{"compound": "Pt4GeSi", "space_group": "C2/m", "system": "neutral Ge-on-Si antisite, 24-atom cell, from the pure elements", "method": "vdW-DF-C09", "remark": "doubtful: it includes the strain energy of another functional's geometry", "defect formation energy [eV]": 1.27}
{"compound": "SnPb3S2Se2", "system": "sheet", "method": "DFT (PBEsol)", "energy of mixing from Sn2SSe and Pb2SSe as such sheets [meV/atom]": 3.696}
{"compound": "CdCl2-type CoCl₂", "system": "2D form, 2-layer slab", "method": "DFT (PBE)", "largest spin moment on one atom [μB]": 2.456}
{"compound": "SnPtSe₄", "space_group": "P-3m1", "system": "Bi_Sn defect, 1 in every 4 substituted", "method": "rVV10", "lattice constant a [Å]": 3.918, "lattice constant c [Å]": 10.97, "mean distance from the doped site to its 6 nearest neighbours [Å]": 2.904, "change in volume per atom [%]": 0.450}
{"compound": "HfZr2TiO8", "space_group": "Amm2", "method": "DFT (PBEsol)", "remark": "doubtful", "hole mass (harmonic mean over directions) [m_e]": 1.636}
{"compound": "TaRe", "space_group": "Cmmm", "method": "DFT (LDA)", "lattice constant a [Å]": 3.143, "lattice constant b [Å]": 4.508, "lattice constant c [Å]": 4.407}
{"compound": "Y₂Sc₃N₅", "space_group": "Immm", "system": "(010) surface plane, 9.3 Å slab", "method": "DFT (PBEsol)", "mean distance to the nearest neighbour [Å]": 2.220, "distance between the film's outermost nuclei [Å]": 7.131, "shortest distance between two atoms [Å]": 2.148}
{"compound": "LiTiO₂", "space_group": "P4/mmm", "method": "DFT (PBE)", "lattice constant a [Å]": 2.969, "lattice constant c [Å]": 3.978, "density [g/cm³]": 4.109, "mean distance to the nearest neighbour [Å]": 1.989, "shortest distance between two atoms [Å]": 1.989, "measured": "LiTiO2 (Fm-3m): density = 3.8 g/cm³ (powder, cubic, disordered Li and Ti)"}
{"compound": "zinc-blende AlP", "space_group": "F-43m", "system": "(110) surface plane, 13.5 Å slab", "method": "PBEsol+D3", "electron affinity [eV]": 4.57}
{"compound": "ordered W₀.₇₅Mo₀.₂₅STe", "space_group": "P3m1", "system": "neutral V_Te defect (site 2 of 4), supercell size: 36 atoms, reference: pure elements", "method": "PET-OMat-S (machine-learned potential)", "remark": "doubtful: it includes the strain energy of another functional's geometry", "defect formation energy [eV]": 1.71}
{"compound": "TaWS₄", "space_group": "Pm", "method": "rev-vdW-DF2", "density of states within about 0.2 eV of the Fermi level [states/eV per atom]": 0.430}
{"compound": "ordered Ga₀.₄Al₀.₆As₀.₈Sb₀.₂", "space_group": "Cm", "system": "Zn_Al defect (next to 3 As and 1 Sb), 1 in every 9 substituted", "method": "DFT (PBEsol)", "lattice constant a [Å]": 7.043, "lattice constant b [Å]": 4.069, "lattice constant c [Å]": 16.92, "mean distance from the doped site to its 4 nearest neighbours [Å]": 2.484, "change in volume per atom [%]": -0.581}
{"compound": "Sr₃VRuO₇", "space_group": "I4mm", "system": "neutral Hᵢ defect, supercell size: 24 atoms, reference: pure elements", "method": "vdW-DF-C09", "remark": "doubtful: it includes the strain energy of another functional's geometry", "defect formation energy [eV]": 1.20}
{"compound": "rutile-type ZrO₂", "space_group": "P4₂/mnm", "system": "Y_Zr defect, 1 in every 8 substituted", "method": "DFT (PBEsol)", "lattice constant a [Å]": 4.891, "lattice constant c [Å]": 3.269, "mean distance from the doped site to its 6 nearest neighbours [Å]": 2.226, "change in volume per atom [%]": 2.557}
{"compound": "ordered InP₀.₈Sb₀.₂", "space_group": "R3m", "method": "DFT (PBEsol)", "remark": "without LO-TO splitting", "top optical phonon [cm⁻¹]": 320}
{"compound": "Rb₂Se₃", "space_group": "Cmc2₁", "system": "(110) surface plane, 6.2 Å slab", "method": "PET-OMAD-S (machine-learned potential)", "surface energy [J/m²]": 0.17}